Computed values

According to r2SCAN, InZn$_3$Ag$_4$La$_2$ (P$\bar{4}$m2) has a small-sphere absorption in water over the 400–700 nm range of 27 μm²/μm³ and a small-sphere absorption in water over the 700–1350 nm range of 4.8 μm²/μm³.